Computed values

When SrCdOTe (P63mc) is calculated with vdW-DF2, the c13 is 26.33 GPa, the c33 is 56.83 GPa, the c44 is 17.44 GPa, the VRH Poisson's ratio is 0.303, the aggregate compressional wave velocity VP is 3.594 km s⁻¹ and the shear sound speed (polycrystalline) is 1.911 km s⁻¹.